Simulation summary

Calculations on tetragonal ZrPbGeSiO8 in I-4 with MACE-MPA-0+D3(BJ) (machine-learned potential) yield an average volume per atom of 11 Å3/atom.
With HSEsol, we obtain for a Sb atom occupying a S lattice site (site 1 of 4) in triclinic Sn3PtS8 in P-1 (substituted fraction x = 1/16) (remark: doubtful) a theoretical maximum gap around the Fermi energy of 0.247 eV and a total magnetic moment per cell of 1 μ_B.
Calculations on the monoclinic PtAu5 (100) surface in C2/m (d_slab = 14.2 Å) with DFT (PBE) yield a vacuum work function of 5.2 eV.
With PET-OMat-S (machine-learned potential), we obtain for monoclinic NiZnGa4 in C2/m a bulk elastic modulus of 71 GPa.